Computed values

- KNbO2 (P6_3/mmc): r²SCAN density 5.39 g cm⁻³, E_compound − E_competing phases 20 meV/atom, atomisation energy per atom 5.57 eV per atom
- B3NiV (Cmcm): r²SCAN average volume per atom 8 Å^3/atom
- B2CsO6Ta (Pmn2_1): r²SCAN density 4.90 g cm⁻³, E_compound − E_competing phases -19 meV/atom, atomisation energy per atom 6.60 eV per atom
- GeHKSi (P3m1): derived from G₀W₀@r2SCAN (with r2SCAN's spin-orbit coupling added) calculated absolute difference between the G0W0+SOC band gap and 1.7 eV 0.77 eV
- H2LiPd (R-3m): r²SCAN average volume per atom 9 Å^3/atom
- AgF6KMg2 (P4/mmm): r²SCAN calculated Kane energy parameter of the lowest vertical band-to-band transition 0.00 eV
- AgGeLa3O7 (P6_3): r²SCAN average volume per atom 15 Å^3/atom
- Y2PtSe2 (P-3m1): r²SCAN net magnetic moment μ 0.0 μB/atom
- Li2ZnF4 (C2/m): Boltzmann equation in r2SCAN off-diagonal share of the lattice thermal conductivity at room temperature from r2SCAN Boltzmann transport 14 %, mean κ_lat at room temperature obtained by solving the phonon Boltzmann equation with r2SCAN force constants 3.36 W m-1 K-1, maximum-to-minimum directional phonon thermal conductivity ratio at room temperature from the r²SCAN functional 1.9, lattice thermal conductivity along the least conductive direction at room temperature (r2SCAN) 2.13 W m-1 K-1, average frequency-normalised phonon broadening at room temperature at the r2SCAN level 6.5 %
- F7GaZr (Cmme): HSE06 calculated E_gap 7.8 eV
- InZr3 (I4/mmm): r²SCAN net magnetic moment μ 0.0 μB/atom
- dicopper antimonide (P4/nmm): PBEsol density 8.74 g cm⁻³, DOS at the Fermi level 0.29 per eV per atom [experiment: density = 8.339 g/cm³]